Calculated properties

Compound; Space group; System; Method; Volume [A^3/atom]
SrAgTeCl; P4/nmm; -; PBEsol; 26
NiMoF₆; R3̄; -1.2% uniaxial strain parallel to [0001]; PBEsol; 13
W₃S₂Se₂Te₂; P3m1; -; HSE06+D3; 21
La₄Ru₃Cu; Pmm2; -; PBEsol; 23
Nb₄Au₃; P6/mmm; -; PET-OMat-S (machine-learned potential); 18
Ti₃Mo₅; Imm2; -; r²SCAN; 16
Ta₅C₃As₂; R3̄m; -; PET-OMat-S (machine-learned potential); 14
TaWSSe₃; P3̄m1; at p = 8 GPa; HSE06+D3(BJ); 17